## polar orthorhombic HfO2 (Pca21), substitutional Mg on the Hf site neighboring substitutional La on the Hf site, 0 charge state, S = 1/2, symmetry close to C1
DD-PBE0 on HSE06 geometries results
remark: the electron may be partly the host's own
net spin on all the Hf atoms: -0.03 electrons
net spin on all the La atoms: 0.00 electrons
net spin on all the Mg atoms: 0.00 electrons
net spin on all the O atoms: 1.03 electrons